{"formula": "YFeIrO6", "sg": "P-31c", "xc": "r²SCAN+U", "volume [Å3/atom]": 11.6}
{"formula": "Sr₂CuAu₆Al", "sg": "C2/m", "xc": "r²SCAN", "volume [Å3/atom]": 22.8}
{"formula": "Ba₃Zn₃Si₂", "sg": "Cmcm", "xc": "r²SCAN", "volume [Å3/atom]": 28.9}
{"formula": "K₂PbHgF₆", "sg": "P4mm", "xc": "r²SCAN", "volume [Å3/atom]": 19.9}
{"formula": "Ba2Cu6P5", "sg": "I4/mmm", "xc": "r²SCAN", "volume [Å3/atom]": 18.0}
{"formula": "RhIr₂Zn₅", "sg": "I4/mmm", "xc": "r²SCAN", "volume [Å3/atom]": 13.5}
{"formula": "Rb₂C₃O₃N₃H", "sg": "Cmcm", "xc": "r²SCAN", "volume [Å3/atom]": 13.7}
{"formula": "YMn₂Ga₂C", "sg": "P4/mmm", "xc": "r²SCAN", "volume [Å3/atom]": 15.1}
{"formula": "Rb₃HoEr₂O₆", "sg": "C2/m", "xc": "r²SCAN", "volume [Å3/atom]": 16.7}
{"formula": "Ba₂Sr₈Ca", "sg": "C2/m", "xc": "r²SCAN", "volume [Å3/atom]": 56.5}
{"formula": "NaMo₂O₂Cl₆", "sg": "C2/m", "xc": "r²SCAN+U+rVV10", "volume [Å3/atom]": 21.1}
{"formula": "La₂Pd₄ZnP₃", "sg": "P4̄m2", "xc": "r²SCAN", "volume [Å3/atom]": 18.1}
{"formula": "C₁₀H₁₃Br₂N", "sg": "Fdd2", "xc": "r²SCAN+rVV10", "volume [Å3/atom]": 10.4}
{"formula": "Y2S", "sg": "P4/nmm", "xc": "r²SCAN+rVV10", "volume [Å3/atom]": 25.6}
{"formula": "LaAl₂AmO₆", "sg": "Imm2", "xc": "r²SCAN", "volume [Å3/atom]": 10.8}
{"formula": "CoPd", "sg": "Cmmm", "xc": "r²SCAN", "volume [Å3/atom]": 13.2}